{"formula": "amorphous SiO2 with 4.1 OH per nm²", "case": "band of the Si-Cl stretch of Cl bonded to Si (mixed with the skeletal bend at Si bonded to two C, Cl and O; one mode per cell) at the reacting site after the step O-H* + SiMe3Cl → O-SiMe2Cl* + CH4, 1.5 nm² cell", "xc": "r2SCAN+rVV10", "remark": "one small patch, and a learned potential made the glass; the product may have lower forms", "average length of the stretching bonds [Å]": 2.097, "k∥ (Cartesian, interatomic, along the bond) [eV/Å²]": 10.9}
{"formula": "(NH2 + H)/Si(100)-(2×1) with one pair on every dimer and all pairs oriented alike along the row", "case": "band of the Si-N stretch of NH bonded to Hf and Si (one mode per cell) at the reacting site after the step N-H* + HfCl4 → N-HfCl3* + HCl, 1.2 nm² cell", "xc": "rev-vdW-DF2", "remark": "the product may have lower forms", "average length of the stretching bonds [Å]": 1.747}
{"formula": "(0001) surface of β-Si3N4 bearing 6.0 NH2 and 6.0 NH per square nanometer", "case": "band of the antisymmetric Mo-F stretch of F bonded to Mo (mixed with the motion of the slab's own bonds; the higher in wavenumber of 2 such; 2 modes per cell) at the reacting site after the step N-MoF5* + NH3 → N-MoF4(NH2)* + HF (earlier: MoF6 binds at N-H and loses F as HF; one surface proton had also moved), 1.5 nm² cell", "xc": "rev-vdW-DF2", "remark": "the product may have lower forms", "average length of the stretching bonds [Å]": 1.941}